PBE+D3 gives neutral interstitial oxygen (O(i)) in trigonal Mg4GeSiO8 (P3m1, no. 156) (28-atom cell, from the pure elements) (remark: doubtful: it includes the strain energy of another functional's geometry) an energy of formation of 1.6 eV. r2SCAN meta-GGA predicts that a neutral Zn vacancy (4-fold site) in Ni3Zn2O8 (P63mc) (26-atom cell, from the pure elements) has an energy of formation of 5.5 eV. PET-OMat-S (machine-learned potential) predicts that neutral antisite mercury on the cadmium sublattice (HgCd) (site 2 of 2) in trigonal HgCd2S3 (P3m1, no. 156) (under -1% of biaxial strain in the (0001) plane ({111} on the underlying cubic axes), 24-atom cell, from the pure elements) has an energy of formation of 1.1 eV. DFT (PBEsol) gives a neutral C-on-B antisite (next to 5 B and 1 C) in B13C2 (R-3m) (30-atom cell, C-rich) (remark: doubtful: it includes the strain energy of another functional's geometry) an energy of formation of 0.0 eV. r2SCAN meta-GGA predicts that the neutral nitrogen vacancy (VN) in tetragonal Cu2NF (P-4m2, no. 115) (32-atom cell, from the pure elements) (remark: doubtful: it includes the strain energy of another functional's geometry) has an energy of formation of -1.3 eV. DFT-LDA predicts that neutral interstitial nitrogen (N(i)) in θ-TaN (P-6m2, no. 187) (36-atom cell, N-rich) (remark: doubtful: it includes the strain energy of another functional's geometry) has an energy of formation of 3.0 eV. r2SCAN meta-GGA gives a neutral N vacancy (site 1 of 4) in Zn2SnGeN4 (Pc) (32-atom cell, from the pure elements) (remark: doubtful: it includes the strain energy of another functional's geometry) an energy of formation of 2.4 eV. DFT (PBEsol) gives a neutral Se vacancy (next to 3 Mg and 1 Zn) in MgZnSe2 (P3m1) (36-atom cell, from the pure elements) (remark: doubtful: it includes the strain energy of another functional's geometry) an energy of formation of 3.8 eV. DFT (PBE) predicts that a neutral Al-on-In antisite in Ga2AlInO6 (R3) (40-atom cell, from the pure elements) (remark: doubtful: it includes the strain energy of another functional's geometry) has an energy of formation of -3.8 eV. DFT (PBE) gives a neutral Te vacancy (next to 2 Ge and 4 Sn) in SnGeTe2 (P4/mmm) (32-atom cell, from the pure elements) (remark: doubtful: it includes the strain energy of another functional's geometry) an energy of formation of 1.4 eV. SevenNet-l3i5 (machine-learned potential) predicts that the neutral oxygen vacancy (VO) (site 3 of 3) in orthorhombic Zr3HfO8 (Immm, no. 71) (24-atom cell, from the pure elements) has an energy of formation of 6.7 eV. LAK gives neutral antisite phosphorus on the aluminum sublattice (PAl) (next to 3 As and 1 P) in trigonal Al3PAs2 (P3m1, no. 156) (under +1.2% of biaxial strain in the (0001) plane ({111} on the underlying cubic axes), 24-atom cell, from the pure elements) (remark: doubtful: it includes the strain energy of another functional's geometry) an energy of formation of 3.2 eV. PBE+D3(BJ) predicts that neutral antisite selenium on the sulfur sublattice (SeS) (site 1 of 2) in trigonal Mo2S2SeTe (P3m1, no. 156) (under -3% of biaxial strain in the (0001) plane, 24-atom cell, from the pure elements) has an energy of formation of 0.6 eV. r2SCAN meta-GGA predicts that the neutral platinum vacancy (VPt) in orthorhombic Cu5Pt (Cmmm, no. 65) (36-atom cell, Pt-rich) has an energy of formation of 1.8 eV. PET-MAD-S 1.6 (machine-learned potential) gives the neutral molybdenum vacancy (VMo) in orthorhombic MoNb2Si6 (C222, no. 21) (36-atom cell, from the pure elements) an energy of formation of 3.5 eV. MACE-MPA-0+D3(BJ) (machine-learned potential) predicts that neutral interstitial hafnium (Hf(i)) in trigonal ZrHfS4 (P-3m1, no. 164) (24-atom cell, from the pure elements) has an energy of formation of -2.5 eV.